Computed values

r²SCAN run on LaCoAl₄ [Pmma], neutral point defect V_Co, Co-rich limit finished: formation energy = 2.10 eV
r2SCANh run on BiInTe [Pnma], neutral point defect V_Te, Te-rich limit finished: formation energy = 2.41 eV
r²SCAN run on Sc₆Rh₇Al₁₆ [Fm3̄m], neutral point defect V_Al, Al-rich limit finished: formation energy = 2.05 eV
r²SCAN run on AgCdInS₃ [Cm], neutral point defect V_In, In-rich limit finished: formation energy = 4.20 eV
r2SCAN+rVV10 run on Ag₂ZnSnTe₄ [I4̄], neutral point defect V_Te, Te-rich limit finished: formation energy = 1.70 eV
r²SCAN run on TiVIr2 [Cmcm], neutral V vacancy, V-rich finished: formation energy = 2.72 eV
r²SCAN run on LiSrSb [Pnma], neutral point defect V_Sr, Sr-rich limit finished: formation energy = 3.23 eV
r²SCAN run on Sr₂Ag₂Sn [C2/c], neutral point defect V_Sr, Sr-rich limit finished: formation energy = 1.88 eV
r2SCAN+rVV10 run on AgIn₅Se₈ [P4̄2m], neutral point defect V_In, In-rich limit finished: formation energy = 3.36 eV
r2SCAN+rVV10 run on Nb2Pd3Se8 [Pbam], neutral Pd vacancy, Pd-rich finished: formation energy = 2.32 eV
HSE run on ilmenite-type MgSnO3 [R-3], neutral O vacancy, O-rich finished: formation energy = 4.40 eV
r²SCAN run on Zr₈O₂N₃ [C2/m], neutral point defect V_N, N-rich limit finished: formation energy = 3.39 eV
r2SCAN+rVV10 run on K₂HfSe₃ [C2/m], neutral point defect V_Se, Se-rich limit finished: formation energy = 4.50 eV
r²SCAN run on GdZnGe [P6₃/mmc], neutral point defect V_Zn, Zn-rich limit finished: formation energy = 0.99 eV
r2SCAN+rVV10 run on Zn₂Ge₂SbP₃ [C2], neutral point defect V_Zn, Zn-rich limit finished: formation energy = 2.36 eV
r²SCAN run on AlZr₆N₄ [Cmcm], neutral point defect V_N, N-rich limit finished: formation energy = 3.46 eV
r²SCAN run on PaOsAl2 [P21/m], neutral Al vacancy, Al-rich finished: formation energy = 2.17 eV
HSE run on Sr₂MgTeO₆ [C2/m], neutral point defect V_O, O-rich limit finished: formation energy = 3.58 eV
HSE06+D3 run on tetragonal AgInS₂, neutral point defect V_S, S-rich limit finished: formation energy = 2.19 eV
r²SCAN run on Y₃GeN [Cmcm], neutral point defect V_N, N-rich limit finished: formation energy = 4.05 eV
r²SCAN run on Nb₂C [Fd3̄m], neutral point defect V_C, C-rich limit finished: formation energy = 2.20 eV
r²SCAN run on Cu₂Nb₈O₂₁ [C2/m], neutral point defect V_O, O-rich limit finished: formation energy = 4.43 eV
r²SCAN run on La₂ZnPtO₆ [P2₁/c], neutral point defect V_O, O-rich limit finished: formation energy = 3.02 eV
r²SCAN run on BaCu₄S₄ [I4/m], neutral point defect V_Cu, Cu-rich limit finished: formation energy = 1.10 eV